Computed values

Formula	Space group	System	Functional	Remark	Result
amorphous InGaZnO₄ with a low mass density of 5.24 g cm⁻³	-	O atom (neighbours Zn at 1.81 Å (which has 3 O), Ga at 1.84 Å (4 O), In at 2.07 Å (4 O); 2.31 Å from the defect) at an O vacancy (charge +2; the missing O was bonded to 2 In and 2 Zn; nearest metals In at 2.4 Å, Zn at 2.4 Å, Zn at 2.5 Å, In at 2.7 Å and Ga at 3.4 Å)	r²SCAN with half a core hole	such values missed their lab check; a learned potential made the glass	shift of the onset of the O K-edge absorption (relative to the same atom without the defect) 0.17 eV; shift of the centroid of the O K-edge absorption (relative to the same atom without the defect) -0.07 eV
SiH₃Cl on Si-terminated Mo₃Si(110) with 17.0 O atoms per nm² preadsorbed	-	lateral cell area: 1.35 nm²	optB88-vdW//rev-vdW-DF2	the same calculation in rev-vdW-DF2 missed its lab check on clean surfaces; the surface itself rearranges; the layer rearranges into a lower form than its reference; it may split as it lands; the search may have missed a lower arrangement of the layer; may include a further rebuilding of the surface	adsorption energy (negative if bound) -0.44 eV
Si(001)-(2×1) surface terminated with hydrogen except at the reaction site	-	band of the antisymmetric Ge-H stretch of GeH2 bonded to Ge and Si (one mode per cell) at the reacting site after the step Ge2H6(g) → Ge2H5* + H* (at the two atoms of one dimer (bare Si and bare Si)), A_cell = 2.4 nm²	r²SCAN+rVV10	not checked against measurements; the product may have lower forms	infrared intensity (per cell, field normal to the surface) 20 km/mol
cubic SrTiO₃ (Pm-3m) doped with Nb on 12.5% of the Ti sites (2.1×10²¹ cm⁻³)	-	periodic neutral impurities, r2SCAN lattice of the undoped host, spin-orbit coupling neglected	TASK on r²SCAN geometries	not checked against measurements; forms that distort the whole host were lower	shift on doping of the lowest level into which the valence band edge splits -0.322 eV; spectral weight of the lowest level into which the valence band edge splits 30 %; shift on doping of the second-lowest level into which the valence band edge splits -0.117 eV; spectral weight of the second-lowest level into which the valence band edge splits 70 %
Ni₂Al₃	No. 164	neutral Al vacancy, chemical-potential range limited by precipitation of the pure elements or by vacancies forming spontaneously, without other compounds as competing phases	RPBE on r²SCAN geometries	not checked against measurements	formation energy (Ni-rich) 1.78 eV; formation energy (Al-rich) 2.77 eV
bare Mo(110)	-	ordered monolayer of the sulfonic acid C10H5F17O3S (R-SO3H → RSO3* + ½ H2, R = 1H,1H,2H,2H-perfluorodecyl), 3.58 molecules per nm², 1 per cell	BEEF-vdW on rev-vdW-DF2 geometries	not checked against measurements	reaction energy per molecule (from the uncoated surface and the gas, negative if favourable) -3.07 eV; work function of the uncoated surface 4.79 eV
thermal atomic layer deposition of copper on Cu(111) from Cu(hfac)(cod) and HCOOH, dosed in that order	-	doses: 10 Pa for 2 s then 100 Pa for 10 s, with 5 s purges, cod: 1,5-cyclooctadiene, hfac: hexafluoroacetylacetonate	a mean-field microkinetic model on optB88-vdW//rev-vdW-DF2 (worse than guessing on published processes)	this model missed its lab check; the precursor already loosens a ligand as it lands; the model has no sink for the precursor's carbon, so any that stays limits growth; the window has gaps	lowest temperature of the ALD window (scanned from 50 to 400 °C) 50 °C
bilayer of MoSiGeN4 (N-Si-N-Mo-N-Ge-N from the bottom) on WSi2N4 in AbBcBbA CaAbAaC stacking	-	anion positions in capital letters, lowest plane first, strained to remove the lattice mismatch	LDA	not checked against measurements	valence band maximum relative to the vacuum above -5.952 eV; conduction band minimum relative to the vacuum above -4.498 eV
InAlP₂ in the P-4m2 structure with 3.12% substitution of Al by Zn (3.4×10²⁰ cm⁻³)	-	ordered alloy supercell, periodic charge-neutral doping, pristine r2SCAN lattice constants, SOC not included	r²SCAN	not checked against measurements	computed band gap of the undoped host 1.920 eV
wurtzite AlN	-	Pt atom occupying an Al lattice site, charge +1, spin 1, about C3v symmetry, nucleus: Pt with 4 N at 2.03 to 2.05 Å, part of the defect and with the most spin	r²SCAN on HSE06 geometries	transition-metal guests' couplings missed their lab check; the orbital term is left out, and may be large; in a test radical the isotropic part was over 25% off the all-electron value	axial ¹⁹⁵Pt hyperfine coupling b (A∥ = a + 2b) -214 MHz
additional lanthanum atom in the amorphous SrTiO₃ matrix	-	q = +3, EF = Eg/2 above the VBM, average of the lowest-energy sites of all cells	r²SCAN+rVV10 on r²SCAN geometries	not checked against measurements; a learned potential made the glass	solution energy (against bulk La) -5.87 eV; solution energy (against a free La atom) -10.08 eV
RuTi	Pm-3m	Ag migration by the vacancy mechanism, on Ru's site, paired with a vacancy of Ru	optB86b-vdW on r²SCAN geometries	not checked against measurements; an upper bound; activation energies built on it missed their lab check	migration barrier (in all three dimensions) 3.78 eV; top of the highest hop in which the guest moves (above the lowest guest-vacancy pair) 3.25 eV
BaZrO₃	No. 221	brittle cleavage parallel to the (110) crystallographic plane, cubic perovskite, stepped cleavage in a 5.95 × 8.41 Å surface cell	r²SCAN	not checked against measurements	relaxed work of separation (both faces together, for the lowest structure found in r2SCAN) 2.70 J/m²
zinc-blende GaSb	F-43m	vacancy of Sb, in its lowest form at each charge	HSE	not checked against measurements	change in formation energy at a hydrostatic volume change of -1.5% (charge +1, Fermi level at the valence band top) -61 meV; change in formation energy at a hydrostatic volume change of +1.5% (charge +1, Fermi level at the valence band top) 44 meV; change in formation energy at -2% biaxial strain in the (001) plane in the most favourable orientation (charge +1, Fermi level at the valence band top) -180 meV; change in formation energy at +2% biaxial strain in the (001) plane in the most favourable orientation (charge +1, Fermi level at the valence band top) 118 meV; change in formation energy at -1% strain under uniaxial stress along [110] in the most favourable orientation (charge +1, Fermi level at the valence band top) -56 meV; change in formation energy at +1% strain under uniaxial stress along [110] in the most favourable orientation (charge +1, Fermi level at the valence band top) 14 meV
monoclinic ZrO2	P21/c	Rh on Zr's site, charge +1, spin 1, about C1 symmetry, nucleus: Zr with 7 O at 2.03 to 2.32 Å, 3.45 Å from the atom with the most spin	HSE	hardly checked against measurements for such a metal; the isotropic part is numerically unsure by about 3 MHz; the isotropic part lacks core polarization	isotropic ⁹¹Zr hyperfine coupling a -3.87 MHz
Zr₄Al₃	No. 191	random distribution of zirconium vacancies, defect site fraction 6.2/100 overall, 11% on Zr sites, FM initial guess, static ions, mean over x, y and z	r²SCAN + Kubo-Greenwood on PBEsol geometries	some moments ended antiparallel, which may not be the lowest order; many defects may have changed form on relaxing; this functional tends to overestimate metals' moments; relaxed without spin	residual resistivity of one spin channel alone (spin parallel to the starting moments) 310 μΩ cm; residual resistivity of one spin channel alone (spin antiparallel to the starting moments) 310 μΩ cm
cubic diamond (C)	-	substitutional Zr impurity, spin-polarized, total moment 1 μB at charge state +1 and 0 μB at charge state 0	HISS	from an extrapolated curve; such barriers missed their lab check, and real ones can be far lower	classical capture barrier from the configuration-coordinate curves (hole capture at charge 0) 0.19 eV
corundum (Al₂O₃)	-	Ta atom occupying an Al lattice site, spin magnetic moments of 1 and 0 μB in charge states -3 and -4, respectively, metastable in charge state -4	HISS	one charge is never the lowest (negative U); such values missed their lab check	vertical photoionization energy (electron release from charge -4) 1.84 eV; vertical emission energy if radiative (hole capture at charge -4) 7.61 eV
gas-phase dissociation ScCp2Br⁻ → ScCp2⁻ + Br	-	-	ωB97M-V//ωB97X-D3(BJ)	not checked against measurements; a ground state's spin is unsure	dissociation energy at 0 K 5.22 eV
VC	No. 225	B bound to the V vacancy, B in 4-fold C coordination, displaced host C, vacancy-formation cost included, B sourced from B₂H₆ → H₂ release, removed V to elemental V	r²SCAN+rVV10 on rescaled r²SCAN geometries	not checked against measurements; run without spin, though r2SCAN would give the crystal moments	solution energy (without zero-point energy) 3.82 eV; solution energy (with zero-point energy from r2SCAN) 3.50 eV
gaseous SiCl3(iPr-amd)⁺	-	doublet, cation of: trichloro(N,N'-diisopropylacetamidinato)silane	ωB97X-D3(BJ)	-	zero-point energy 6.868 eV
bare θ-TaN(0001), ending in Ta	-	ordered monolayer of the amine C4H11N (R-NH2 → RNH2*, R = butyl), 4.48 molecules per square nanometre, with 1 in the computational cell	rev-vdW-DF2	this kind of calculation missed its lab check; such tilts were far too large	tilt of the tails from the surface normal 17 degrees
clean MgO(100)	-	O atom (bonded to C and Ti, and to Mg of the surface; one of 4 alike) of intact adsorbed Ti(OiPr)4, adsorption density 0.57 nm⁻²	r²SCAN on r²SCAN+rVV10 geometries	-	Bader charge of O (ground state) -1.22 e; Bader charge of O (with the core hole, counting its charge) -0.74 e; adsorbate's gain of Bader electrons with the core hole (which overstates the charge transfer) 0.16; range of the initial-state O 1s shifts over the like atoms (highest less lowest) 0.09 eV
Ti2CN	I41/amd	Fe migration by the vacancy mechanism, an ordered alloy, on Ti's site, paired with a vacancy of Ti	PBEsol on r²SCAN geometries	not checked against measurements	solute-vacancy binding energy (positive if they attract) 0.18 eV